{"formula": "AgO6ScSe2", "sg": "Pnma, #62", "xc": "r²SCAN+SOC", "spin-orbit-induced spin splitting in the valence band [meV]": 0.00, "valence-band spin-splitting coefficient α [eV Å]": 0.00, "spin splitting of the conduction band [meV]": 0.00, "CB spin-splitting coefficient α [eV Å]": 0.00}